First-principles data

crystal  symmetry  system  method  result
Rh2In5  C2/m  -  LDA  density of states within about 0.2 eV of the Fermi level 0.319 states/eV per atom
rock-salt ThN  Fm-3m  (001) face, film thickness 10.2 Å  r2SCAN  density of states within about 0.2 eV of the Fermi level 0.429 states/eV per atom
Ag2Te3  Immm  (001) surface, 5.0 Å film  HSE06  density of states within about 0.2 eV of the Fermi level 0.605 states/eV per atom
PdIr2Fe  R3m  (11-20) face, film thickness 8.1 Å  r2SCAN  density of states within about 0.2 eV of the Fermi level 0.905 states/eV per atom; spin polarisation near the Fermi level 20.83 %; largest spin moment on one atom 3.266 μB